- orthorhombic stannous oxide (SnO) [P2_12_12_1], (010)-oriented surface, slab thickness = 13.6 Å: sX-LDA ionisation energy 5.2 eV [lab value: SnO (P4/nmm): ionisation energy 4.65 eV (film, p-type, measured in air, photoelectron spectroscopy in air)]
- tetragonal Ru3 Ta2 [I4/mmm]: PBEsol cell volume per atom 15 A^3/atom